compound	system	method	remark	result
a-In–Ga–Zn–O with cation ratio In:Ga:Zn = 2:2:1	Ga atom (bonded to 4 O; 3.94 Å from the defect) at interstitial H (charge -1; as a hydroxyl; nearest metals Zn at 2.5 Å, In at 2.6 Å, In at 2.6 Å, Zn at 2.9 Å and Ga at 3.0 Å)	LAK on r2SCAN geometries	such values missed their lab check; a learned potential made the glass; metals trap two of the electrons, and in HSE06 such forms are almost never as stable as charge +1; includes a lasting rearrangement of the glass	NQCC C_Q for Ga-71 -17.9 MHz
amorphous In-Ga-Zn oxide (In:Ga:Zn = 4:2:3)	Ga atom (bonded to 4 O; 3.25 Å from the defect) at interstitial H (charge +1; as a hydroxyl; nearest metals Zn at 2.4 Å, Zn at 2.5 Å, Ga at 2.6 Å, In at 2.7 Å and In at 2.8 Å)	HSE06 on r2SCAN geometries	such values missed their lab check; a learned potential made the glass; the sign means little, as η is near 1	NQCC C_Q for Ga-71 -23.7 MHz
amorphous InGaZnO4 (cooled at 3 K/ps)	Ga atom (bonded to 5 O; 3.79 Å from the defect) at interstitial H (charge -1; as H on metal; nearest metals In at 1.7 Å, Zn at 2.5 Å, Ga at 2.7 Å, Ga at 2.7 Å and Ga at 3.6 Å)	r2SCAN	such values missed their lab check; a learned potential made the glass; usually not the lowest form at this charge; includes a lasting rearrangement of the glass	NQCC C_Q for Ga-71 -10.2 MHz; EFG tensor asymmetry 0.49
a-In–Ga–Zn–O with cation ratio In:Ga:Zn = 1:4:1	Ga atom (with a share of the trapped electrons; neighbours O at 1.94, 2.01, 2.06 and 2.10 Å; nearest metal Ga at 2.44 Å; 1.48 Å from the defect) at an O vacancy holding one H (charge -1; as H on metal; the missing O was bonded to 3 Ga; nearest metals Ga at 1.5 Å, Ga at 1.6 Å, Ga at 2.1 Å, Ga at 2.7 Å and Ga at 3.4 Å)	HSE06 on r2SCAN geometries	such values missed their lab check; a learned potential made the glass; metals trap two of the electrons, and in HSE06 such forms are almost never as stable as charge +1	NQCC C_Q for Ga-71 -16.3 MHz; EFG tensor asymmetry 0.08
a-In–Ga–Zn–O with cation ratio In:Ga:Zn = 2:3:1	Ga atom (bonded to 5 O at 1.87 to 2.03 Å), quenched sample no. 1, free of defects	LAK on r2SCAN geometries	such values missed their lab check; a learned potential made the glass	NQCC C_Q for Ga-71 27.6 MHz
a-In–Ga–Zn–O with cation ratio In:Ga:Zn = 1:2:1	Ga atom (bonded to 4 O at 1.87 to 1.92 Å), quenched sample no. 4, free of defects	HSE06 on r2SCAN geometries	such values missed their lab check; a learned potential made the glass	NQCC C_Q for Ga-71 -12.5 MHz
amorphous InGaO_x (In/Ga = 1/5)	Ga atom (bonded to 4 O; 3.23 Å from the defect) at an O vacancy holding one H (charge +1; as H on metal; the missing O was bonded to 3 Ga; nearest metals Ga at 1.8 Å, Ga at 2.2 Å, Ga at 2.3 Å, Ga at 2.8 Å and Ga at 3.4 Å)	LAK on r2SCAN geometries	such values missed their lab check; a learned potential made the glass	NQCC C_Q for Ga-71 18.7 MHz
a-In–Ga–Zn–O with cation ratio In:Ga:Zn = 3:1:2	Ga atom (bonded to 4 O at 1.81 to 1.88 Å) (the higher in coupling of 2 such), quenched sample no. 4, free of defects	r2SCAN with semicore states	such values missed their lab check; a learned potential made the glass	NQCC C_Q for Ga-71 19.8 MHz
a-In–Ga–Zn–O with cation ratio In:Ga:Zn = 5:1:3	Ga atom (bonded to 4 O; 2.40 Å from the defect) at interstitial H (charge -1; as a hydroxyl; nearest metals Ga at 2.4 Å, Ga at 2.6 Å, Zn at 2.6 Å, In at 2.7 Å and In at 2.8 Å)	HSE06 on r2SCAN geometries	such values missed their lab check; a learned potential made the glass; it may ionize in a larger cell; metals trap two of the electrons, and in HSE06 such forms are almost never as stable as charge +1; includes a lasting rearrangement of the glass	NQCC C_Q for Ga-71 9.6 MHz
amorphous Ga-Zn oxide (Ga:Zn = 1:5)	Ga atom (bonded to 5 O; to 4 O without the defect; 3.64 Å from the defect) at an O vacancy holding one H (charge -1; as H on metal; the missing O was bonded to 2 Ga and 1 Zn; nearest metals Ga at 1.7 Å, Zn at 1.8 Å, Ga at 2.5 Å, Zn at 3.1 Å and Zn at 3.3 Å)	HSE06 on r2SCAN geometries	such values missed their lab check; a learned potential made the glass; metals trap two of the electrons, and in HSE06 such forms are almost never as stable as charge +1	NQCC C_Q for Ga-71 -27.4 MHz
amorphous InGaO_x (In/Ga = 1/2)	Ga atom (bonded to 4 O; 3.30 Å from the defect) (the lower in coupling of 2 such) at an O vacancy (charge +2; the missing O was bonded to 4 Ga; nearest metals Ga at 2.1 Å, Ga at 2.1 Å, Ga at 2.1 Å, Ga at 2.2 Å and Ga at 3.3 Å)	r2SCAN	such values missed their lab check; a learned potential made the glass	NQCC C_Q for Ga-71 -16.3 MHz; EFG tensor asymmetry 0.65
amorphous InGaO_x (In/Ga = 2/1)	Ga atom (bonded to 4 O; 3.48 Å from the defect) at interstitial H (charge -1; as H on metal; nearest metals In at 1.8 Å, In at 2.2 Å, Ga at 2.3 Å, In at 2.6 Å and Ga at 3.5 Å)	HSE06 on r2SCAN geometries	such values missed their lab check; a learned potential made the glass; usually not the lowest form at this charge	NQCC C_Q for Ga-71 17.3 MHz
a-In–Ga–Zn–O with cation ratio In:Ga:Zn = 3:2:1	Ga atom (bonded to 4 O at 1.80 to 1.93 Å), quenched sample no. 1, free of defects	LAK on r2SCAN geometries	such values missed their lab check; a learned potential made the glass	NQCC C_Q for Ga-71 26.4 MHz
amorphous In-Ga-Zn oxide (In:Ga:Zn = 1:3:2)	Ga atom (bonded to 4 O at 1.78 to 1.88 Å), defect-free, quenched sample 3	LAK on r2SCAN geometries	such values missed their lab check; a learned potential made the glass	NQCC C_Q for Ga-71 -18.6 MHz
a-In–Ga–Zn–O with cation ratio In:Ga:Zn = 5:1:6	Ga atom (with a share of the trapped electrons; neighbours O at 1.96, 1.97 and 1.99 Å; nearest metal Zn at 2.54 Å; 1.52 Å from the defect) at an O vacancy (charge 0; the missing O was bonded to 1 In, 1 Ga and 1 Zn; nearest metals Ga at 1.5 Å, Zn at 1.7 Å, In at 2.4 Å, Zn at 3.2 Å and In at 3.7 Å)	HSE06 on r2SCAN geometries	such values missed their lab check; a learned potential made the glass	NQCC C_Q for Ga-71 -22.9 MHz; EFG tensor asymmetry 0.87
a-In–Ga–Zn–O with cation ratio In:Ga:Zn = 1:1:2	Ga atom (bonded to 6 O; 3.73 Å from the defect) at an O vacancy holding one H (charge +1; as H on metal; the missing O was bonded to 1 In, 1 Ga and 2 Zn; nearest metals Zn at 1.9 Å, Zn at 1.9 Å, In at 2.3 Å, Ga at 2.9 Å and Ga at 3.6 Å)	r2SCAN	such values missed their lab check; a learned potential made the glass	NQCC C_Q for Ga-71 14.0 MHz; EFG tensor asymmetry 0.35